Computed values

lanthanum aluminate (1 0 0) (I4/mcm, no. 140), film thickness 8.1 Å; PBE+D3(BJ); E_vac − E_CBM 2.40 eV
CuPt-ordered Ga2PAs (11-20), film thickness 5.9 Å; DFT-r2SCAN; E_vac − E_CBM 4.90 eV
hexagonal GaTe (P63/mmc), sheet, 2 layers; HSE06@PBE; E_vac − E_CBM 3.85 eV
Sn2SSe, 2D sheet; rev-vdW-DF2 (remark: doubtful: the k-points may have missed a band edge, or a crossing of bands); E_vac − E_CBM 3.41 eV
wurtzite zinc selenide (11-20), film thickness 4.0 Å; PBE0@PBE; E_vac − E_CBM 2.62 eV; vs lab value: ZnSe (F-43m): electron affinity 4.09 eV (approximate value)
Ge4SSe3 (Pmc21, no. 26), 2D sheet, thickness 1 layer; DFT (LDA); E_vac − E_CBM 3.55 eV
yttrium silver telluride YAgTe2 (P-421m, no. 113), (1 0 0) surface plane, film thickness 10.4 Å; DFT-PBEsol; E_vac − E_CBM 4.65 eV
BiSb3S3Te3, 2D sheet; HSE06@PBE (remark: doubtful); E_vac − E_CBM 4.50 eV
YSc2In2N5 (Imm2), (010) surface, 6.9 Å film; DFT-PBE; E_vac − E_CBM 2.83 eV
antifluorite lithium selenide (1 1 1), film thickness 17.2 Å; DFT-r2SCAN; E_vac − E_CBM 1.08 eV
cubic scandium nitride (0 0 1), film thickness 4.5 Å; DFT-r2SCAN; E_vac − E_CBM 2.59 eV
h-MgO (P63/mmc), (11-20) surface, 5.2 Å film; LAK; E_vac − E_CBM 2.24 eV; vs lab value: MgO (Fm-3m): electron affinity 1 eV
boron phosphide (11-20) (R-3m, no. 166), film thickness 9.7 Å; DFT-PBEsol; E_vac − E_CBM 4.99 eV
6H-cadmium iodide (P-3m1, no. 164), 2D sheet, 3 layers thick; r²SCAN+rVV10; E_vac − E_CBM 3.98 eV
Ga2Al2P3Cl3, (100)-cut slab, ~10 Å thick, indexed on the ordered crystal's axes, outermost P replaced by N; HSE06@PBE; E_vac − E_CBM 4.00 eV
2H-CuScO2 (P63/mmc), (11-20) surface, 4.8 Å film; DFT-PBEsol; E_vac − E_CBM 2.16 eV
Al4PAs2Sb (R3m), (11-20) surface, 10.2 Å film; AM05; E_vac − E_CBM 4.34 eV
SnSSe (1 1 0) (Imma, no. 74), film thickness 8.0 Å; LAK; E_vac − E_CBM 4.89 eV
tin germanide SnGe (P63mc, no. 186), (10-10) surface plane, film thickness: 7.5 Å, termination: H; DFT-PBEsol; E_vac − E_CBM 3.72 eV
Bi2OS2 (P4/nmm, no. 129), 2D sheet, 2 layers thick; PBE+D3(BJ); E_vac − E_CBM 4.36 eV
4H-silicon carbide (10-10), film thickness: 5.3 Å, termination: H; DFT-r2SCAN; E_vac − E_CBM 1.73 eV
Ga4AlP5 (R3m), (11-20) surface, 3.8 Å film; DFT-PBEsol; E_vac − E_CBM 3.84 eV
InGaSSe (R3m, no. 160), 2D sheet, 2 layers thick; PBE+D3(BJ) (remark: doubtful); E_vac − E_CBM 4.03 eV
ZnGeAs2, (110) film, about 8 Å thick; LAK; E_vac − E_CBM 4.52 eV